{"formula": "hydroxylated monoclinic HfO2 (-111) facet with 2.3 terminal OH and 2.3 μ-OH groups per nm²", "case": "surface Hf atom (bonded to 7 O; 1.8 Å below the adsorbate-free surface's top heavy atom) beside reacted SiMe3(OMe) (split into C3H9Si (on O) and CH3O (on Hf)), areal coverage of 0.76 per square nanometer", "xc": "HSE06 ΔSCF on r2SCAN+rVV10 geometries", "remark": "its lab check passed, but had no case like this; its calibration, in a metal, may not carry over; other products may be lower; less sure for a transition metal in a compound", "binding energy E_b of the hafnium 4f7/2 level with respect to the vacuum level of the surface without adsorbates (calibrated to one measured line) [eV]": 21.49}
{"formula": "transition state in the aqueous oxidation of the Si-B bond of SiH2(OH)-BH3⁻ (a cluster model of boron-doped silicon) by HO2⁻", "case": "3 further explicit waters, etchant at 1 mol/L, one-step oxidation; at this point: Si-O forms, B-O forms, Si-B breaks, O-O breaks and H transfer", "xc": "B3LYP-D4/C-PCM", "remark": "continuum solvation is poor at so high a charge", "Si-B bond distance (bond to the leaving group) [Å]": 2.090, "modulus of the imaginary frequency ω_i [1/cm]": 544, "incipient Si–O bond length [Å]": 1.836, "∠(incoming group···central atom–leaving group) [deg]": 81}
{"formula": "GaAs (F-43m) at 6.25% S occupancy of the As site (1.4×10²¹ S atoms per cm³)", "case": "periodically doped with neutral impurities, r2SCAN cell parameters from before doping, excluding SOC", "xc": "r²SCAN", "remark": "the same calculation in HSE06 missed its lab check", "calculated Δ(E_C − E_V) on doping for the host-like band edges [eV]": -0.095}
{"formula": "V_O near the a-Al2O3/a-In3GaZn2O8 interface", "case": "1.3 Å into the amorphous Al2O3 from interface 1, total charge +1, reaction: H in the O vacancy → the vacancy + H on a nearby anion", "xc": "HISS", "remark": "one path at one site in one model; an end point may not be fully relaxed; not checked against measurements", "back-reaction barrier, E_b,rev [eV]": 1.16}
{"formula": "isolated Ti⁰–Co⁰ atom pair", "case": "sign convention: + for a positive Co end, state: lowest found", "xc": "scalar-relativistic r2SCAN", "electric dipole moment at an internuclear distance of 0.2 Å [D]": 1.59, "electric dipole moment at an internuclear distance of 0.25 Å [D]": 1.49, "electric dipole moment at an internuclear distance of 0.3 Å [D]": 0.92, "electric dipole moment at an internuclear distance of 0.35 Å [D]": 0.53, "electric dipole moment at an internuclear distance of 0.4 Å [D]": -0.75, "electric dipole moment at an internuclear distance of 0.45 Å [D]": -1.62}
{"formula": "the reaction 1/2 Co2(CO)8(g) + 2 SiH3CH3(g) → CoSi2(s) + 4 CO(g) + 2 H2(g) + 2 CH4(g)", "xc": "rev-vdW-DF2", "remark": "this method missed its lab check, putting depositions too far uphill", "reaction energy (electronic) [eV]": 0.94, "reaction free energy ΔG(T = 200 °C, p_i = 1 bar for each gas) [eV]": -2.54, "reaction free energy ΔG(T = 300 °C, p_i = 1 bar for each gas) [eV]": -3.22, "reaction free energy ΔG(T = 400 °C, p_i = 1 bar for each gas) [eV]": -3.90}
{"formula": "a-Ta2O5 with a surface OH coverage of 4.7 per nm²", "case": "reaction O-H* + Ru(chd)(CO)3 → O-Ru(CO)3(chd·H)* (Ru(chd)(CO)3 = tricarbonyl(1,3-cyclohexadiene)ruthenium), cell footprint 1.27 nm², gas pressure set to 10 Pa", "xc": "transition-state theory on HSE06-D3(BJ)//r2SCAN+rVV10", "remark": "r2SCAN+rVV10 missed its lab check on sticking probabilities; one patch of a glass that a learned potential made; the slab has a lower form; with estimated vibrations", "Arrhenius activation energy of the reaction from the adsorbed state at 250 °C [eV]": 1.45, "common logarithm of the forward reaction rate coefficient (per second, from the adsorbed state) at 250 °C": -2.4, "log10(forward TOF / s⁻¹) at 250 °C, without the back reaction": -5.2}
{"formula": "Si-Si cleavage by HF2⁻(aq) in SiGe modeled as the Si(GeH3)2(OH)-SiH3 cluster", "case": "3 additional explicit waters, etchant concentration 1 mol/L, associative mechanism, alternative to the lowest-energy path located", "xc": "LC-ωPBE-D3(BJ)/SMD//B3LYP-D4", "remark": "this method missed its lab check", "Gibbs free energy of activation ΔG‡ at 25 °C for the greatest climb from the reactants or any previously reached minimum [kJ/mol]": 100.5}
{"formula": "clean α-Al2O3(0001) surface", "case": "surface Al atom (bonded to 3 O, and to Cl of the adsorbate; 0.4 Å above the adsorbate-free surface's top heavy atom) beside intact adsorbed AlMe2Cl, areal coverage of 0.73 per square nanometer", "xc": "r2SCAN ΔSCF on r2SCAN+rVV10 geometries", "remark": "its lab check passed, but had no case like this; its calibration, in a metal, may not carry over", "binding energy E_b of the aluminum 2p3/2 level with respect to the vacuum level of the surface without adsorbates (calibrated to one measured line) [eV]": 79.08}
{"formula": "β-Ga2O3", "sg": "C2/m", "case": "Mn on the Ga site, Wyckoff position 4i, 6-fold coordinated by O, average bond length 2.00 Å", "xc": "HSE", "remark": "less sure for a partly filled d or f shell; a charge may not be stable; the carriers may be the host's own; the host's gap may be too narrow; this method missed its lab check", "ε(+2/+1) − E_v [eV]": 0.20, "E_c − ε(+2/+1) [eV]": 4.03}
{"formula": "gas-phase abstraction Ru(chd)(CO)3 + NH2 → Ru(cyclo[CH2CHCHCHCHCH])(CO)3 + NH3", "case": "chd: 1,3-cyclohexadiene", "xc": "ωB97M-V//ωB97X-D3(BJ)", "remark": "this method missed its lab check on activation energies", "ΔH‡(298 K) relative to separated reactants on the doublet surface [kJ/mol]": 16.6}
{"formula": "clean (110)-oriented RuAl surface", "case": "surface Ru atom (bonded to H, 6 Al and 4 Ru, and to Si of the adsorbate; 0.1 Å above the adsorbate-free surface's top heavy atom) beside reacted SiH2 (split into SiH (on Ru) and H (on Ru)), areal coverage of 1.00 per square nanometer", "xc": "r2SCAN+rVV10", "remark": "other products may be lower", "internuclear distance of the ruthenium-hydrogen bond [Å]": 1.75, "d_min(Ru–Al) [Å]": 2.58, "maximum Ru–Al bond length [Å]": 2.68, "lower end of the Ru–Ru bond-length range [Å]": 2.89, "longest Ru-Ru bond distance [Å]": 3.09, "Ru(surface)-Si(adsorbate) bond distance [Å]": 2.27}
{"formula": "Mo(NH2)Cl* → MoCl* + NH2* on the Mo/N-terminated β-Mo2N(001) surface", "xc": "r2SCAN+rVV10//rev-vdW-DF2", "remark": "the same calculation in rev-vdW-DF2 missed its lab check; the program warned about an electronic state", "activation energy from the adsorbed reactant [eV]": 1.20}
{"formula": "a-InZnO (In:Zn = 1:3)", "case": "O atom (bonded to 1 In and 3 Zn; 2.77 Å from the defect) at an O vacancy holding one H (charge -1; as H on metal; the missing O was bonded to 2 In and 2 Zn; nearest metals Zn at 1.8 Å, In at 2.0 Å, In at 2.3 Å, Zn at 2.4 Å and Zn at 3.3 Å)", "xc": "r²SCAN", "remark": "such values missed their lab check; a learned potential made the glass; it may ionize in a larger cell; metals trap two of the electrons, and in HSE06 such forms are almost never as stable as charge +1", "¹⁷O QCC (C_Q) [MHz]": 3.80, "electric field gradient asymmetry parameter": 0.43}
{"formula": "gas-phase reaction Nb(NEtMe)5 + NH3 → Nb(NH2)(NEtMe)4 + HNEtMe", "xc": "PBE0-D3(BJ)", "remark": "not checked against measurements; the barrier from the reactants' complex may be much higher", "ΔH‡ (298 K), one step, relative to separated reactants [kJ/mol]": 29.3, "entropy of the transition state relative to the separated reactants at 298 K and 1 bar, single step [J/(mol K)]": -168}
{"formula": "isolated Ti adatom on a free-standing β-As monolayer", "xc": "dielectric-dependent range-separated hybrid r2SCAN", "remark": "such values missed their lab check", "ε(0/-1) − E_v [eV]": 2.44, "E_c − ε(0/-1) [eV]": 0.65, "defect level ε(0/-1) with respect to the vacuum level [eV]": -3.86}
{"formula": "fcc Rh bicrystal boundary of Σ3 asymmetric tilt type, (552)∥(112), tilt axis [1-10]", "xc": "r2SCAN + Landauer transport", "remark": "this method missed its lab check", "RA product [fΩ m²]": 0.176, "average electron reflection coefficient, incident from the (552) grain [%]": 28.2, "average electron reflection coefficient, incident from the (112) grain [%]": 29.3, "area-normalized Landauer conductance [×10¹⁵ S/m²]": 1.634}
{"formula": "gaseous Ir(acac)2⁺", "case": "triplet, cation of: bis(acetylacetonato)iridium", "xc": "ωB97X-D3(BJ)", "zero-point energy [eV]": 6.209}
{"formula": "intermediate in the aqueous cleavage of the Si-Br bond of Si(SiH3)3-Br (a cluster model of silicon after a halogen's etch) by water (helped by NH4⁺)", "case": "3 further explicit waters, etchant at 1 mol/L, associative path; at this point: adduct", "xc": "B3LYP-D4/C-PCM", "Si-Br bond distance (bond to the leaving group) [Å]": 2.807, "d(Si–O) of the new bond [Å]": 1.887, "∠(new ligand–central atom–leaving group) [deg]": 178}
{"formula": "gaseous SiCl2(OMe)", "case": "name: dichloro(methoxo)silicon", "xc": "ωB97M-V//ωB97X-D3(BJ)", "energy of the optimised cation relative to the vertically ionised molecule [eV]": -1.40, "energy of the relaxed anion relative to the anion at the neutral geometry [eV]": -1.17}
{"formula": "cubic Ir", "sg": "Fm-3m", "case": "cobalt replacing iridium at the intrinsic stacking fault on the (111) plane", "xc": "RPBE on r2SCAN geometries", "remark": "not checked against measurements", "E_seg at the site nearest the fault plane, negative for binding [eV]": -0.178}
{"formula": "C", "sg": "Fd-3m", "case": "Se on C's site, charge +2", "xc": "HSE", "remark": "from a small supercell, whose images affect the defect strongly", "radial distance R of the 4 nearest C atoms from Se [Å]": 1.76, "harmonic selenium–carbon stretch constant for the 4 closest carbon atoms [eV/Å²]": 26.4}
{"formula": "gas-phase dissociative electron attachment e⁻ + YCl3(NHMe2) → YCl2(NHMe2) + Cl⁻", "xc": "ωB97M-V//ωB97X-D3(BJ)", "remark": "not checked against measurements", "thermochemical threshold at 0 K [eV]": 2.21}
{"formula": "Al at N's lattice site in an m-HfO2(010) stack between TiN(001) electrodes, excess O 7.5 nm⁻²", "case": "at interface 1 in the electrode's terminating plane, bound to 5 Ti, defect density 9.4×10¹³ per cm²", "xc": "GGA-PBEsol", "remark": "one site in one model; the defect moves or rebonds away from this site; includes another atom's leaving its site; includes a wider rearrangement of the stack; only its sign was checked against measurements", "electron barrier shift (positive for an increase in effective work function) [eV]": -0.24}
{"formula": "the aqueous cleavage of the Si-Si bond of Si(SiH3)(OH)F-SiH3 (a cluster model of silicon) by F⁻", "case": "3 further explicit waters, etchant at 1 mol/L, associative path", "xc": "DLPNO-CCSD(T)/CBS//B3LYP-D4 plus ωB97M-V/SMD solvation", "remark": "this method missed its lab check", "relative Gibbs energy of the pre-reactive complex (25 °C, separated reactants as zero) [kJ/mol]": 19.8, "G_rel of the 1st intermediate (adduct, T = 25 °C, referenced to separated reactants) [kJ/mol]": 9.2, "Gibbs free energy of TS2 (Si–Si bond cleavage) relative to the separated reactants at 25 °C [kJ/mol]": 52.2, "Gibbs free energy of the second intermediate (bond cleaved, new group on the central atom) relative to the separated reactants at 25 °C [kJ/mol]": 38.1, "G(TS3, 2 H transfers) − ΣG(isolated reactants) at 25 °C [kJ/mol]": 51.4, "ΔG of the product complex vs. separated reactants (25 °C) [kJ/mol]": -106.4}
{"formula": "Ru", "sg": "P63/mmc", "case": "Cu on Ru's site at the top of the slip by 1/3[1-100] on (0001)", "xc": "RPBE on r2SCAN geometries", "remark": "not checked against measurements; the reference site may not be converged", "E_seg at the site nearest the fault plane, negative for binding [eV]": -0.485}
{"formula": "a-InGaZnO (In:Ga:Zn = 1:3:6) with one O atom replaced by F", "case": "O site, d(O–Zn) = 1.92, 1.97 Å, d(O–Ga) = 2.03 Å and d(O–In) = 2.23 Å in the defect-free cell", "xc": "HSE06 (relaxed in HSE06)", "remark": "a learned potential made the glass; not checked against measurements; one site in one model; the ion has left its site, so it's more like an interstitial near a neutral vacancy; a lower form of another sort isn't counted", "E_c − ε(+1/-1) [eV]": -0.33}
{"formula": "underdense amorphous InGaZnO4 of density 4.75 g/cm³", "case": "O atom (bonded to 1 In, 1 Ga and 2 Zn; 3.26 Å from the defect) at an O vacancy holding one H (charge -1; as H on metal; the missing O was bonded to 1 In, 2 Ga and 1 Zn; nearest metals Ga at 1.9 Å, Ga at 2.2 Å, In at 2.3 Å, Ga at 2.9 Å and Zn at 3.0 Å)", "xc": "r²SCAN", "remark": "not checked against measurements; a learned potential made the glass; metals trap two of the electrons, and in HSE06 such forms are almost never as stable as charge +1; without the cell's charged background, about 0.2 eV higher per unit of positive charge; with the core hole its sign may differ", "initial-state contribution to the O 1s binding energy shift from the average over O atoms in the defect-free film [eV]": 0.28, "initial-state O 1s core-level shift (CLS) from the same atom's binding energy in the pristine structure [eV]": -0.20}
{"formula": "the reaction HCOO* → CO2* + H* on W(110)", "xc": "harmonic transition-state theory on RPBE//rev-vdW-DF2", "log10 of the forward rate coefficient in s⁻¹ at 200 °C": 10.2, "log10 of the forward rate coefficient in s⁻¹ at 300 °C": 10.8, "log10 of the forward rate coefficient in s⁻¹ at 400 °C": 11.2, "log10 of the reverse rate constant in s⁻¹ at 300 °C, per site at unit coverages": 6.8}
{"formula": "amorphous SiO2 with an areal fluorine density of 4.1 atoms/nm²", "case": "etch step (*O)2SiF2 + HF(g) + HF(g) → (*O)SiF3 + *OH + HF(g) (HF breaking the Si-O back bond, with a second HF as the proton's relay), Si center, neighbors before reaction F (1.56 Å), F (1.58 Å), O (1.60 Å) and O (1.61 Å), scission of the 1.61 Å bond, 1.45 nm² cell", "xc": "r2SCAN+rVV10", "remark": "not checked against measurements; one patch of a glass that a learned potential made; one site of one small amorphous model; the surface is metastable, as it has a lower form", "energy of reaction for infinitely separated reactants and products [eV]": -0.39, "reaction energy before product desorption (relative to isolated reactants) [eV]": -0.90, "E_des of the gaseous product [eV]": 0.51}
{"formula": "gaseous GeCl⁻", "case": "triplet, anion of: chlorogermylidyne radical", "xc": "ωB97M-V//ωB97X-D3(BJ)", "remark": "the singlet is spin-contaminated, so the true gap is probably about twice this", "singlet–triplet electronic energy gap (E_S − E_T) [eV]": 0.22}
{"formula": "Hf0.5Zr0.5O2:(Gd,Ta) in the polar Pca2₁ phase, on 12.5% and 12.5% of cation sites respectively", "case": "zero external stress, single Hf12Zr12Gd4Ta4O64 SQS cell, concerted ferroelectric switching via tetragonal geometry", "xc": "r2SCAN+rVV10", "remark": "not checked against measurements", "activation barrier for ferroelectric switching [meV per formula unit]": 36.6, "energy of the polarization-reversed state with respect to the starting state, for a fixed dopant arrangement [meV per formula unit]": -4.6, "spontaneous polarisation along c, taken as half the switched charge [μC cm⁻²]": 52.5}